SiGe7 (space group P-43m) by LDA (remark: doubtful: it includes the strain energy of another functional's geometry) => formation energy 0.04 eV per atom